Simulation summary

transition-state theory on r2SCAN+rVV10 with PBEsol's prefactor predicts that a single rhodium adatom at an A-type step, with its square microfacet, on Hf(0001) (remark: this method missed its lab check on barriers; the slab's magnetism may be an artefact; the prefactor is assumed, and may be tenfold off) has an exchange-mediated step-descent rate per path, 25 °C of 0.040 s⁻¹, an exchange-mediated step-descent rate per path, 100 °C of 25 s⁻¹, an exchange-mediated step-descent rate per path, 250 °C of 38000 s⁻¹ and an exchange-mediated step-descent rate per path, 400 °C of 2.2e+06 s⁻¹.
transition-state theory on RPBE with r2SCAN+rVV10's prefactor predicts that a single Mg adatom at a close-packed step of Ag(100) (remark: the same calculation in r2SCAN+rVV10 missed its lab check on barriers; the prefactor is assumed, and may be tenfold off) has an exchange-mediated step-descent rate per path, 25 °C of 5.7e+08 s⁻¹, an exchange-mediated step-descent rate per path, 100 °C of 3.5e+09 s⁻¹, an exchange-mediated step-descent rate per path, 250 °C of 2.8e+10 s⁻¹ and an exchange-mediated step-descent rate per path, 400 °C of 8.7e+10 s⁻¹.